Simulation summary

| Formula | Theory | Magnitude of the dipole moment [D] |
|---|---|---|
| gaseous Ru(CH2CHCHCH2)(SiH3)2(CO)2 | ωB97X-D3(BJ) | 3.94 |
| gaseous Nb(C2H5)Cl4 | ωB97X-D3(BJ) | 2.01 |